DFT results

## Ba3Mg3In2Ga (P-62m), +2% biaxial strain in the (11-20) plane
DFT (r2SCAN) results
strain perpendicular to the (11-20) plane: -1.904 %

## LiCoC4O4 (P-43m)
DFT (LDA) results
theoretical bandgap: 4.0 eV

## Sr2Pt3ZnSb4 (P-4m2)
DFT (PBEsol) results
atomic volume: 23 Å^3/atom

## triclinic Mg2V2O7, +3% equibiaxial strain in (001)
hybrid DFT (HSE06) results
theoretical bandgap: 4.4 eV

## pyrochlore Sc2Si2O7
PET-OMat-S (machine-learned potential) results
remark: without LO-TO splitting
highest phonon wavenumber at q = 0 (without LO–TO splitting): 840 1/cm

## ZnAl2HfN4 (I-42m)
hybrid DFT (HSE06) results
remark: doubtful
directionally averaged hole effective mass (harmonic mean): 1.632 m_0

## monoclinic MgWO4, -1.5% strain along [010], no Poisson relaxation
TM results
E_strain: 2.117 meV atom⁻¹
σ_uniaxial (tensile > 0): -3.655 GPa

## Na2LiCa6N3Se3 (C2/m)
DFT (PBEsol) results
electron effective mass: 0.44 m_0

## Sr2ZrO2Se2 (I4/mmm)
hybrid DFT (HSE06) results
theoretical bandgap: 2.8 eV

## ZnBr3 (C2)
vdW-DF2 results
remark: doubtful: it relaxed to a cell whose proportions differ from the given one's by over 8%
E_f: -1.0 eV per atom

## HgMg2Zn2STe4 (P1)
HLE16 results
electron effective mass: 0.20 m_0

## SnGe (C2/m), +1.6% biaxial strain in the (001) plane
DFT (PBEsol) results
theoretical bandgap: 0.0 eV

## ZrSiC2 (P3m1), +1.5% equibiaxial strain in (0001)
DFT (r2SCAN) results
strain perpendicular to the (0001) plane: -1.120 %

## Mn2Co3Ge (P63/mmc)
BEEF-vdW results
density of states within about 0.4 eV of the Fermi energy: 1.058 states/eV per atom
spin polarisation in the vicinity of the Fermi level: -47.17 %
maximum atom-resolved spin moment: 3.363 μB

## NaNiO2 (P2/c)
hybrid DFT (HSE06) results
net magnetization: 0.0 μB/atom

## Mo2Re2S7Te (Pm)
r2SCAN+D3(BJ) results
bulk modulus B: 49 GPa

## Pt2Ag (Cmcm)
EAM (force field) results
atomic volume: 15 Å^3/atom

## MgCd2Sn2Se5 (R3m), R3m order with 30% unlike pairs
DFT (PBEsol) results
atomic volume: 24 Å^3/atom

## VPt2S6 (R-3), ferromagnetically ordered
PBEsol+SOC results
net magnetization: 0.1 μB/atom

## Mg4GaPb (Imma)
DFT (r2SCAN) results
E_f: -0.1 eV per atom

## Hf8Ir4As3P (Cm), on the lattice of Hf8Ni4As3P
r2SCAN+rVV10 results
density of states within about 0.4 eV of the Fermi energy: 0.522 states/eV per atom

## TiIrCu4 (F-43m)
AM05 results
density of states within about 0.2 eV of the Fermi energy: 0.776 states/eV per atom

## Fe2PtPd4Ni5 (Pm), +1.5% equibiaxial strain in (001)
DFT (PBEsol) results
net magnetization: 0.9 μB/atom

## In5AlAs2P4 (P1)
DFT (r2SCAN) results
theoretical smallest valence-to-conduction band gap at the same k-point: 1.148 eV

## CsNa2P (R3m)
DFT (r2SCAN) results
E_f: -0.4 eV per atom

## kyanite (Al2SiO5) (P-1), -2.4% uniaxial strain along [100]
DFT (PBEsol) results
directionally averaged hole effective mass (harmonic mean): 2.563 m_0
E_strain: 5.862 meV atom⁻¹
σ_uniaxial (tensile > 0): -8.348 GPa

## Co3Pt2PdNi2 (Pmmm), ε_[001] = +2.4%, uniaxial
MACE-MPA-0 (machine-learned potential) results
atomic volume: 13 Å^3/atom

## BaPtSi3 (I4mm), -4.5% equibiaxial strain in (001)
PET-OMAD-S (machine-learned potential) results
frequency of the lowest Γ-point optical mode (negative values denote imaginary frequencies): 123.5 1/cm

## Cr4Zn2CAs (P-3m1)
DFT (PBEsol) results
density of states within about 0.2 eV of the Fermi energy: 0.998 states/eV per atom
spin polarisation in the vicinity of the Fermi level: 2.92 %
G_Hill: 93.21 GPa
Hill-averaged Young's modulus: 237.3 GPa
elastic constant C11: 284.6 GPa
elastic constant C12: 93.40 GPa

## PbSr2RhO5 (Immm)
hybrid DFT (HSE06) results
remark: doubtful: the k-mesh, or the interpolation on it, may be too coarse
density of states within about 0.2 eV of the Fermi energy: 0.094 states/eV per atom

## AgFeClBr3 (P1)
revM11 results
maximum atom-resolved spin moment: 4.021 μB

## GaSe2 (P1), ε_[100] = +1.6%, uniaxial
DFT (PBEsol) results
directionally averaged hole effective mass (harmonic mean): 1.831 m_0
E_strain: 1.206 meV atom⁻¹
σ_uniaxial (tensile > 0): 1.134 GPa